Relaxed structures from a DFT study of these cases:
- an N vacancy with added 2 H near the interface of SiO2 on the polar faces of GaN
- an N vacancy near the interface of SiO2 on the polar faces of GaN

They can include metastable forms and reference structures, such as a clean host or a free molecule. Learned potentials proposed many of the starting structures, and made any amorphous part.

A periodic cell (Ga79H8N74O73Si33, charge +2, net moment 1 μB), relaxed in r2SCAN:
267
Lattice="11.4786 0 0 -0.4415 11.4701 0 0.483 -0.349 25.1699" pbc="T T T"
N 2.313 8.881 0.41
N 8.487 7.262 0.527
N 4.606 11.163 0.582
N 9.406 4.235 0.705
N 3.258 5.771 0.723
N 0.144 6.508 0.709
N 5.422 8.07 0.673
N 1.89 0.489 0.845
N 1.033 3.504 0.848
N 6.3 5 0.784
N 10.72 9.603 0.831
N 7.73 10.406 0.836
N 10.322 1.224 0.898
N 7.213 1.989 0.863
N 4.132 2.77 0.904
Ga 4.077 9.404 1.211
Ga 3.727 0.933 1.323
Ga 8.08 5.5 1.326
Ga 1.898 7.101 1.259
Ga 10.292 7.777 1.261
Ga 7.215 8.608 1.336
Ga 1.039 10.119 1.328
Ga 6.771 0.176 1.371
Ga 8.996 2.478 1.434
Ga 2.783 4.03 1.44
Ga 11.154 4.776 1.375
Ga 5.007 6.287 1.415
Ga 0.57 1.743 1.497
Ga 5.9 3.256 1.471
Ga 9.465 10.93 1.496
N 1.924 7.096 3.237
N 10.278 7.824 3.246
N 4.114 9.37 3.207
N 6.774 0.179 3.329
N 3.703 0.947 3.302
N 11.175 4.772 3.326
N 8.095 5.549 3.285
N 5.009 6.318 3.332
N 7.212 8.588 3.281
N 1.046 10.116 3.283
N 0.603 1.73 3.414
N 8.976 2.49 3.382
N 5.896 3.252 3.392
N 2.795 4.029 3.366
N 9.438 10.894 3.416
Ga 1.938 0.432 3.948
Ga 0.149 6.574 3.903
Ga 8.536 7.321 3.948
Ga 5.438 8.113 3.932
Ga 2.375 8.861 3.928
Ga 10.764 9.591 3.947
Ga 4.566 11.136 3.943
Ga 10.31 1.219 4.021
Ga 7.213 1.96 3.995
Ga 4.12 2.732 3.979
Ga 1.026 3.522 4
Ga 9.411 4.282 3.976
Ga 6.339 5.047 3.978
Ga 3.234 5.827 3.953
Ga 7.655 10.373 3.968
N 1.928 0.443 5.901
N 7.209 1.97 5.937
N 4.121 2.75 5.928
N 1.028 3.521 5.936
N 9.41 4.287 5.924
N 6.33 5.054 5.924
N 3.257 5.83 5.898
N 0.158 6.58 5.871
N 8.536 7.327 5.911
N 5.459 8.107 5.9
N 2.385 8.871 5.889
N 10.773 9.612 5.902
N 7.663 10.373 5.925
N 4.578 11.142 5.91
N 10.317 1.215 5.966
Ga 3.688 0.953 6.525
Ga 8.976 2.494 6.546
Ga 5.896 3.267 6.549
Ga 2.797 4.052 6.528
Ga 11.181 4.803 6.537
Ga 1.923 7.09 6.525
Ga 10.308 7.841 6.531
Ga 1.055 10.136 6.541
Ga 9.44 10.878 6.543
Ga 6.788 0.182 6.56
Ga 0.623 1.724 6.555
Ga 8.085 5.546 6.573
Ga 5.016 6.331 6.57
Ga 7.218 8.601 6.568
Ga 4.143 9.365 6.567
N 6.81 0.185 8.522
N 3.692 0.97 8.476
N 0.642 1.731 8.528
N 8.969 2.487 8.485
N 5.897 3.279 8.503
N 2.787 4.082 8.461
N 11.174 4.809 8.486
N 8.073 5.527 8.541
N 5.033 6.339 8.546
N 1.93 7.097 8.466
N 10.293 7.858 8.491
N 4.168 9.367 8.547
N 1.068 10.152 8.505
N 9.454 10.877 8.495
N 7.239 8.594 8.553
Ga 10.309 1.215 9.049
Ga 4.096 2.792 9.043
Ga 7.206 1.991 9.133
Ga 1.04 3.561 9.105
Ga 9.426 4.252 9.131
Ga 0.163 6.602 9.099
Ga 8.555 7.3 9.115
Ga 2.367 8.855 9.128
Ga 4.584 11.194 9.098
Ga 1.967 0.444 9.162
Ga 6.301 5.038 9.224
Ga 3.251 5.841 9.169
Ga 5.499 8.09 9.224
Ga 10.792 9.624 9.157
Ga 7.708 10.379 9.181
H 8.504 7.074 10.822
N 4.042 2.842 10.928
N 10.333 1.23 10.971
N 0.155 6.634 10.999
N 7.173 2.019 11.102
N 1.001 3.567 11.082
N 9.426 4.205 11.074
N 3.264 5.856 11.089
N 2.385 8.872 11.076
N 10.867 9.644 11.099
N 7.763 10.427 11.13
N 4.561 11.239 11.063
N 1.998 0.492 11.267
N 6.253 5.029 11.271
N 5.49 8.136 11.277
Ga 0.592 1.759 11.439
Ga 4.11 9.449 11.474
Ga 6.798 0.256 11.727
Ga 3.794 1.131 11.723
Ga 8.99 2.41 11.726
Ga 5.749 3.172 11.723
Ga 11.172 4.874 11.681
Ga 9.564 10.925 11.722
Ga 2.776 4.09 11.767
Ga 8.053 5.303 11.794
Ga 1.932 7.072 11.816
Ga 10.575 7.921 11.898
Ga 1.119 10.141 11.877
Ga 4.925 6.339 12.002
Ga 6.927 9.041 12.184
H 9.634 7.875 13.086
O 4.922 1.992 13.176
O 6.064 10.721 13.244
H 2.782 3.972 13.282
H 1.758 6.97 13.319
O 10.606 -0.126 13.392
O 8.798 1.818 13.429
O 11.127 5.358 13.415
O 8.44 5.524 13.488
O 1.332 9.63 13.597
O 4.755 6.379 13.812
O 7.459 8.776 13.894
Si 9.626 0.754 14.345
Si 9.822 5.392 14.34
Si 6.919 10.172 14.569
Si 4.902 2.383 14.796
O 6.053 3.546 14.873
Si 2.232 9.423 14.913
O 3.333 10.636 14.909
O 3.09 8.048 14.965
O 8.092 11.194 14.99
Si 3.861 6.63 15.148
O 9.815 4.022 15.187
O 3.43 2.873 15.255
O 2.744 5.433 15.305
O 9.796 6.646 15.381
O 10.508 1.516 15.468
O 5.336 1.1 15.672
O 0.851 3.438 15.691
O 5.809 10.073 15.732
Si 2.383 3.961 15.893
Si 10.781 3.026 16.009
O 7.433 5.672 16.01
Si 4.507 11.018 15.965
Si 6.772 4.183 16.199
O 1.347 9.511 16.241
Si 8.582 6.772 16.442
O 4.743 6.709 16.544
O 8.149 8.342 16.62
O 7.795 3.095 16.802
O 10.336 9.838 16.874
O 5.572 4.36 17.276
O 2.575 4.023 17.477
Si 0.344 9.547 17.477
Si 8.875 9.51 17.498
O 3.983 10.786 17.467
O 10.287 3.1 17.571
O 7.89 10.78 17.71
Si 5.227 5.842 17.854
O 9.097 6.338 17.916
Si 8.743 3.022 18.125
O 0.406 8.133 18.283
O 0.791 10.742 18.494
O 6.566 6.306 18.695
O 8.473 1.642 18.906
Si 2.659 4.816 18.866
O 4.009 5.719 18.907
Si 4.684 -0.182 18.985
Si 7.83 0.168 19.01
O 9.228 9.041 19.014
O 6.234 0.23 19.105
O 8.303 4.224 19.136
O 1.389 5.785 19.099
Si 8.095 5.837 19.09
O 3.809 1.165 19.215
Si 0.907 7.258 19.548
O 2.713 3.627 19.945
Si 1 -0.206 20.013
O 3.852 10.084 20.017
O 1.418 1.347 20.203
Si 2.881 2.056 20.202
O 2.172 8.005 20.235
Si 9.264 9.985 20.339
O 7.927 10.886 20.353
O 10.493 11.031 20.401
O 8.549 6.484 20.505
O 11.175 7.06 20.627
Si 2.711 9.362 20.922
O 1.481 10.414 21.042
Si 9.724 7.285 21.283
O 9.395 8.861 21.477
O 3.651 2.056 21.629
O 5.456 0.096 22.271
O 3.171 8.983 22.454
Si 4.636 1.404 22.67
O 9.693 6.758 22.852
O 5.858 2.307 23.313
O 5.68 8.976 23.368
O 11.14 4.546 23.53
O 1.131 7.61 23.49
O 4.99 4.36 23.593
O 8.464 4.482 23.587
O 2.383 4.988 23.572
O 1.111 1.214 23.728
O 9.752 2.24 23.65
O 7.001 6.548 23.682
O 4.366 6.827 23.734
O 7.775 -0.222 23.794
Si 2.237 8.718 23.77
O 8.252 8.652 23.836
Ga 5.593 10.718 23.776
O 9.903 10.659 23.802
O 3.69 0.884 23.906
Ga 0.811 5.87 23.92
O 1.517 10.18 23.892
Ga 6.736 4.525 24.017
Si 8.59 7.093 23.967
Ga 10.845 0.903 24.092
Si 9.847 3.781 24.055
Si 3.816 5.344 24.114
Si 5.743 7.598 24.085
Si 8.438 10.196 24.235
Si 2.251 0.249 24.263
H 7.723 1.607 25.008
H 1.519 3.107 24.994
H 11.153 9.377 24.985
H 4.676 2.463 25.058

A periodic cell (Ga79H8N74O73Si33, charge +3), relaxed in r2SCAN:
267
Lattice="11.4786 0 0 -0.4415 11.4701 0 0.483 -0.349 25.1699" pbc="T T T"
N 2.3 8.884 0.431
N 8.46 7.239 0.528
N 4.6 11.152 0.587
N 9.384 4.221 0.709
N 6.254 4.923 0.747
N 3.227 5.775 0.714
N 0.119 6.517 0.722
N 5.416 8.056 0.68
N 1.893 0.498 0.85
N 1.018 3.51 0.845
N 10.714 9.599 0.83
N 7.728 10.39 0.846
N 10.322 1.226 0.904
N 7.202 1.966 0.888
N 4.117 2.767 0.961
Ga 1.885 7.101 1.244
Ga 10.257 7.772 1.242
Ga 4.075 9.391 1.189
Ga 3.728 0.924 1.317
Ga 11.127 4.775 1.348
Ga 8.018 5.468 1.261
Ga 7.201 8.589 1.315
Ga 1.034 10.129 1.305
Ga 6.761 0.154 1.355
Ga 8.982 2.466 1.418
Ga 2.77 4.04 1.424
Ga 5.002 6.246 1.352
Ga 0.571 1.746 1.483
Ga 5.888 3.226 1.51
Ga 9.462 10.931 1.479
N 1.91 7.092 3.242
N 4.101 9.365 3.209
N 6.761 0.171 3.334
N 3.693 0.938 3.319
N 11.159 4.767 3.322
N 8.071 5.541 3.274
N 4.997 6.303 3.307
N 10.261 7.821 3.256
N 7.201 8.58 3.288
N 1.034 10.116 3.28
N 0.595 1.728 3.415
N 8.961 2.48 3.385
N 5.883 3.236 3.434
N 2.779 4.026 3.369
N 9.429 10.894 3.416
Ga 1.927 0.429 3.929
Ga 9.39 4.277 3.937
Ga 3.228 5.821 3.925
Ga 0.139 6.565 3.869
Ga 8.518 7.307 3.918
Ga 5.415 8.096 3.889
Ga 2.363 8.859 3.904
Ga 10.755 9.593 3.917
Ga 7.644 10.371 3.934
Ga 4.555 11.126 3.93
Ga 10.302 1.221 3.997
Ga 7.203 1.946 3.99
Ga 4.098 2.725 3.971
Ga 1.015 3.52 3.979
Ga 6.318 5.042 3.954
N 1.917 0.44 5.901
N 7.197 1.967 5.949
N 4.104 2.746 5.939
N 1.019 3.515 5.932
N 9.396 4.279 5.914
N 6.312 5.049 5.928
N 3.253 5.822 5.891
N 0.156 6.567 5.87
N 5.432 8.098 5.887
N 2.371 8.869 5.887
N 10.765 9.619 5.897
N 7.649 10.383 5.911
N 4.564 11.135 5.919
N 10.306 1.217 5.964
N 8.527 7.325 5.95
Ga 6.769 0.183 6.544
Ga 3.675 0.949 6.511
Ga 0.614 1.72 6.532
Ga 8.961 2.489 6.527
Ga 5.876 3.259 6.534
Ga 2.785 4.049 6.515
Ga 11.168 4.784 6.5
Ga 8.066 5.516 6.521
Ga 1.93 7.085 6.491
Ga 10.332 7.847 6.465
Ga 7.175 8.625 6.495
Ga 1.051 10.138 6.516
Ga 9.423 10.883 6.505
Ga 5.002 6.326 6.555
Ga 4.125 9.361 6.55
N 1.943 7.09 8.447
N 6.79 0.187 8.524
N 3.677 0.966 8.479
N 0.632 1.721 8.526
N 8.952 2.498 8.487
N 5.883 3.283 8.512
N 2.773 4.08 8.466
N 11.158 4.779 8.469
N 10.324 7.867 8.509
N 7.204 8.624 8.531
N 1.061 10.151 8.505
N 9.431 10.885 8.476
N 8.062 5.533 8.571
N 5.028 6.336 8.555
N 4.152 9.358 8.557
Ga 8.537 7.334 8.758
Ga 10.297 1.222 9.017
Ga 4.08 2.784 9.035
Ga 0.202 6.546 9.019
Ga 7.189 1.991 9.119
Ga 1.034 3.541 9.092
Ga 9.418 4.253 9.125
Ga 2.351 8.847 9.12
Ga 10.784 9.682 9.108
Ga 4.564 11.188 9.083
Ga 1.958 0.441 9.153
Ga 6.279 5.035 9.225
Ga 3.249 5.831 9.169
Ga 5.479 8.086 9.22
Ga 7.69 10.399 9.166
N 10.319 1.212 10.942
N 4.008 2.817 10.931
N 0.188 6.573 10.941
N 7.161 2.012 11.108
N 0.981 3.544 11.092
N 9.412 4.209 11.09
N 3.252 5.849 11.101
N 2.352 8.856 11.081
N 10.82 9.637 11.122
N 7.739 10.432 11.119
N 4.531 11.223 11.063
N 1.964 0.454 11.28
N 6.224 5.009 11.294
H 8.827 7.395 11.321
Ga 10.379 7.84 11.331
N 5.486 8.13 11.295
Ga 0.574 1.73 11.443
Ga 4.083 9.43 11.462
Ga 6.757 0.243 11.696
Ga 3.756 1.105 11.72
Ga 8.989 2.377 11.688
Ga 5.708 3.135 11.725
Ga 11.17 4.852 11.659
Ga 9.52 10.937 11.727
Ga 2.761 4.079 11.772
Ga 1.913 7.068 11.823
Ga 7.983 5.121 11.892
Ga 1.094 10.101 11.921
Ga 4.904 6.338 12.018
Ga 6.909 9.061 12.203
O 4.937 1.994 13.183
O 6.071 10.722 13.24
H 2.749 3.966 13.291
H 1.734 6.958 13.324
O 10.603 -0.054 13.376
O 11.073 5.481 13.38
O 8.914 2.006 13.457
O 8.409 5.533 13.549
O 1.36 9.654 13.649
O 4.802 6.369 13.834
O 7.593 8.871 13.884
Si 9.66 0.859 14.341
Si 9.807 5.352 14.314
Si 6.967 10.242 14.563
Si 4.941 2.383 14.803
O 6.104 3.542 14.889
Si 2.291 9.438 14.944
O 3.391 10.643 14.942
O 8.532 -0.145 14.962
O 3.138 8.054 14.951
Si 3.901 6.637 15.165
O 3.477 2.892 15.261
O 9.898 4.139 15.317
O 2.777 5.45 15.328
O 9.744 6.743 15.378
H 10.39 7.466 15.362
O 10.55 1.581 15.484
O 5.389 1.111 15.681
O 0.904 3.475 15.737
O 5.88 10.099 15.741
Si 2.451 3.974 15.932
O 7.478 5.678 15.986
Si 4.564 11.031 16.003
Si 10.852 3.057 16.088
Si 6.804 4.17 16.224
O 1.417 9.484 16.285
O 4.789 6.715 16.559
Si 8.466 6.813 16.565
O 8.153 8.387 16.682
O 7.867 3.13 16.828
O 10.41 9.719 16.834
O 5.619 4.375 17.296
O 2.67 4.02 17.504
Si 0.419 9.541 17.532
O 4.039 10.806 17.497
O 10.339 3.111 17.634
Si 8.959 9.546 17.55
O 8.019 10.84 17.726
Si 5.253 5.852 17.881
O 9.138 6.332 17.929
Si 8.787 3.035 18.179
O 0.478 8.125 18.327
O 0.788 10.783 18.509
O 6.632 6.334 18.656
Si 2.714 4.79 18.914
O 4.057 5.718 18.942
Si 4.755 -0.211 19.039
O 8.501 1.666 18.953
O 9.344 9.088 19.047
O 6.317 0.162 19.114
Si 7.906 0.171 19.055
O 1.425 5.747 19.095
Si 8.135 5.849 19.143
O 8.343 4.245 19.176
O 3.924 1.152 19.301
Si 0.97 7.218 19.59
O 2.775 3.602 19.975
O 3.902 10.016 20.003
Si 1.089 -0.199 20.071
O 2.263 7.923 20.245
Si 3.051 2.059 20.334
O 1.597 1.308 20.352
Si 9.371 10.019 20.398
O 8.013 10.887 20.384
O 8.588 6.548 20.508
O 10.568 11.098 20.451
O 11.224 7.017 20.65
Si 2.78 9.295 20.936
O 1.51 10.295 21.017
Si 9.786 7.287 21.331
O 9.521 8.875 21.505
O 3.915 2.201 21.686
O 5.355 0.068 22.299
O 3.211 8.922 22.458
Si 4.832 1.497 22.8
O 9.68 6.721 22.864
O 5.737 8.981 23.381
O 4.925 4.491 23.503
O 1.088 7.676 23.524
O 9.764 2.239 23.636
O 6.05 2.26 23.563
O 8.372 4.438 23.641
O 11.087 4.579 23.551
O 2.33 5.076 23.558
O 1.132 1.223 23.73
O 6.981 6.58 23.657
Ga 5.613 10.723 23.738
O 7.8 -0.23 23.799
O 4.285 6.937 23.798
O 8.336 8.648 23.835
Si 2.267 8.721 23.779
O 9.926 10.669 23.823
Ga 0.759 5.916 23.918
O 1.638 10.227 23.871
O 3.721 1.035 23.961
Si 9.797 3.782 24.046
Ga 6.61 4.027 23.951
Si 8.534 7.061 23.955
Ga 10.866 0.914 24.087
Si 3.783 5.41 24.079
Si 5.744 7.586 24.071
Si 8.458 10.187 24.237
Si 2.318 0.304 24.255
H 7.659 1.591 25.031
H 1.509 3.112 24.99
H 11.141 9.368 24.982
H 4.683 2.451 25.115

A periodic cell (Ga79H8N74O73Si33, charge +2, net moment 1 μB), relaxed in r2SCAN:
267
Lattice="11.4786 0 0 -0.4415 11.4701 0 0.483 -0.349 25.1699" pbc="T T T"
N 2.298 8.875 0.437
N 8.457 7.23 0.518
N 4.596 11.143 0.593
N 9.382 4.21 0.707
N 6.249 4.914 0.747
N 3.223 5.765 0.718
N 0.116 6.507 0.721
N 5.411 8.045 0.683
N 10.711 9.591 0.829
N 7.724 10.382 0.841
N 1.889 0.489 0.854
N 10.318 1.215 0.907
N 7.199 1.955 0.892
N 1.014 3.5 0.851
N 4.112 2.757 0.967
Ga 10.253 7.764 1.243
Ga 4.072 9.38 1.199
Ga 3.725 0.914 1.327
Ga 8.015 5.46 1.26
Ga 1.879 7.092 1.252
Ga 7.198 8.579 1.315
Ga 1.03 10.118 1.313
Ga 6.759 0.142 1.364
Ga 8.979 2.457 1.424
Ga 2.765 4.031 1.432
Ga 11.124 4.767 1.354
Ga 4.998 6.236 1.36
Ga 0.566 1.736 1.491
Ga 5.885 3.217 1.514
Ga 9.456 10.918 1.484
N 1.904 7.082 3.246
N 10.257 7.81 3.248
N 4.098 9.351 3.217
N 6.76 0.154 3.34
N 3.689 0.925 3.324
N 11.155 4.758 3.324
N 8.067 5.527 3.265
N 4.992 6.292 3.312
N 7.197 8.569 3.28
N 1.029 10.103 3.286
N 0.591 1.716 3.421
N 8.96 2.469 3.388
N 5.88 3.224 3.435
N 2.774 4.016 3.376
N 9.425 10.878 3.418
Ga 1.923 0.415 3.939
Ga 9.386 4.268 3.947
Ga 3.222 5.814 3.935
Ga 0.129 6.559 3.883
Ga 8.514 7.294 3.921
Ga 5.419 8.086 3.904
Ga 2.358 8.846 3.916
Ga 10.748 9.574 3.932
Ga 4.553 11.113 3.939
Ga 10.297 1.204 4.004
Ga 7.201 1.931 3.994
Ga 4.095 2.713 3.976
Ga 1.007 3.511 3.989
Ga 6.319 5.031 3.96
Ga 7.642 10.349 3.951
N 1.913 0.423 5.907
N 7.195 1.948 5.947
N 4.102 2.732 5.939
N 1.013 3.506 5.94
N 9.394 4.269 5.917
N 6.311 5.037 5.925
N 3.242 5.816 5.899
N 0.142 6.563 5.874
N 8.519 7.306 5.911
N 5.44 8.088 5.897
N 2.368 8.855 5.896
N 10.758 9.594 5.904
N 7.649 10.355 5.925
N 4.563 11.123 5.923
N 10.304 1.197 5.966
Ga 3.673 0.935 6.518
Ga 0.608 1.706 6.536
Ga 8.961 2.476 6.526
Ga 5.879 3.247 6.532
Ga 2.784 4.038 6.514
Ga 11.164 4.786 6.514
Ga 8.067 5.523 6.543
Ga 1.909 7.074 6.51
Ga 10.292 7.825 6.508
Ga 7.198 8.584 6.541
Ga 1.039 10.119 6.529
Ga 9.423 10.861 6.524
Ga 6.773 0.162 6.551
Ga 5 6.315 6.555
Ga 4.127 9.346 6.557
N 6.795 0.167 8.527
N 3.678 0.954 8.484
N 0.63 1.71 8.525
N 8.955 2.471 8.479
N 5.883 3.261 8.502
N 2.778 4.068 8.463
N 11.163 4.788 8.485
N 8.058 5.501 8.534
N 5.019 6.325 8.549
N 1.917 7.082 8.471
N 10.279 7.842 8.498
N 1.051 10.134 8.512
N 9.438 10.862 8.49
N 7.221 8.581 8.552
N 4.151 9.35 8.56
Ga 10.295 1.2 9.028
Ga 4.086 2.775 9.036
Ga 8.531 7.28 9.047
Ga 7.193 1.974 9.119
Ga 1.035 3.534 9.074
Ga 9.413 4.229 9.101
Ga 0.152 6.583 9.07
Ga 2.35 8.842 9.123
Ga 10.772 9.618 9.14
Ga 4.57 11.178 9.091
Ga 1.954 0.426 9.152
Ga 6.282 5.019 9.205
Ga 3.24 5.825 9.159
Ga 5.484 8.076 9.218
Ga 7.693 10.366 9.17
H 8.481 7.009 10.838
N 4.039 2.835 10.932
N 10.316 1.229 10.953
N 0.147 6.607 10.998
N 7.169 2.009 11.099
N 1 3.539 11.074
N 9.426 4.202 11.073
N 3.256 5.848 11.095
N 2.363 8.859 11.092
N 10.848 9.653 11.107
N 7.752 10.421 11.124
N 4.548 11.226 11.07
N 1.989 0.475 11.277
N 6.257 5.023 11.273
N 5.484 8.129 11.289
Ga 0.577 1.728 11.432
Ga 4.097 9.435 11.472
Ga 11.17 4.84 11.563
Ga 6.783 0.245 11.715
Ga 3.787 1.122 11.722
Ga 8.977 2.403 11.713
Ga 5.754 3.167 11.722
Ga 8.065 5.375 11.711
Ga 9.54 10.937 11.714
Ga 2.777 4.073 11.756
Ga 1.926 7.072 11.78
Ga 10.465 7.916 11.831
Ga 1.103 10.133 11.908
Ga 4.93 6.329 11.995
Ga 6.919 9.046 12.194
O 4.941 2.004 13.176
O 6.086 10.719 13.249
H 2.711 3.982 13.277
H 1.715 6.91 13.303
O 10.635 -0.089 13.367
O 8.842 1.867 13.439
O 8.589 5.625 13.387
O 11.211 5.359 13.457
O 1.36 9.647 13.629
H 0.553 5.831 13.723
O 4.763 6.332 13.809
O 7.508 8.79 13.892
Si 9.66 0.78 14.335
Si 9.801 5.425 14.397
Si 6.958 10.186 14.573
Si 4.946 2.401 14.793
O 6.104 3.563 14.854
O 3.122 8.049 14.901
Si 2.281 9.441 14.933
O 3.386 10.645 14.932
O 8.131 11.215 14.971
O 9.862 4.019 15.136
Si 3.878 6.633 15.14
O 3.478 2.912 15.249
O 2.722 5.459 15.306
O 9.872 6.678 15.402
O 10.548 1.53 15.465
O 5.379 1.123 15.672
O 0.88 3.474 15.681
O 5.861 10.097 15.747
Si 2.424 3.972 15.912
O 7.519 5.694 15.945
Si 10.819 3.032 16.013
Si 4.555 11.042 15.994
Si 6.82 4.213 16.177
O 1.435 9.49 16.285
O 4.756 6.723 16.53
Si 8.627 6.815 16.459
O 8.229 8.385 16.621
O 7.846 3.133 16.783
O 10.434 9.854 16.885
O 5.62 4.398 17.244
O 2.62 4.021 17.486
Si 8.971 9.547 17.515
Si 0.433 9.568 17.529
O 4.034 10.825 17.492
O 10.314 3.143 17.558
O 7.992 10.82 17.709
Si 5.252 5.864 17.849
O 9.137 6.345 17.91
Si 8.769 3.051 18.128
O 0.47 8.152 18.331
O 0.877 10.785 18.517
O 6.605 6.343 18.65
O 8.504 1.672 18.899
Si 2.701 4.798 18.894
O 4.045 5.717 18.901
Si 4.758 -0.206 19.036
Si 7.91 0.175 19.025
O 9.315 9.072 19.024
O 6.318 0.172 19.117
O 8.321 4.253 19.129
O 1.42 5.76 19.096
Si 8.123 5.867 19.092
O 3.926 1.155 19.309
Si 0.956 7.234 19.582
O 2.783 3.61 19.958
O 3.907 10.016 20
Si 1.113 -0.198 20.065
Si 3.048 2.067 20.331
O 2.246 7.939 20.251
O 1.591 1.322 20.353
Si 9.369 10.01 20.361
O 8.033 10.914 20.362
O 10.589 11.067 20.412
O 8.572 6.537 20.482
O 11.21 7.022 20.642
Si 2.783 9.304 20.938
O 1.534 10.327 21.045
Si 9.761 7.284 21.304
O 9.497 8.874 21.483
O 3.907 2.205 21.691
O 5.342 0.062 22.307
O 3.214 8.916 22.46
Si 4.822 1.494 22.801
O 9.66 6.718 22.842
O 5.728 8.976 23.39
O 4.918 4.484 23.507
O 11.077 4.579 23.547
O 1.091 7.668 23.526
O 9.766 2.232 23.633
O 6.043 2.253 23.564
O 8.366 4.426 23.641
O 2.325 5.065 23.562
O 1.127 1.212 23.736
O 6.973 6.574 23.657
Ga 5.605 10.719 23.745
O 7.793 -0.235 23.798
O 4.277 6.928 23.802
O 8.329 8.644 23.829
Si 2.271 8.713 23.781
O 9.921 10.663 23.82
Ga 0.754 5.91 23.919
Si 8.528 7.056 23.945
O 1.641 10.218 23.877
O 3.712 1.035 23.965
Si 9.793 3.775 24.046
Ga 6.604 4.019 23.954
Ga 10.861 0.906 24.093
Si 3.777 5.402 24.085
Si 5.737 7.578 24.076
Si 8.452 10.181 24.234
Si 2.314 0.296 24.261
H 7.657 1.577 25.034
H 1.507 3.101 24.996
H 11.14 9.362 24.981
H 4.675 2.439 25.121
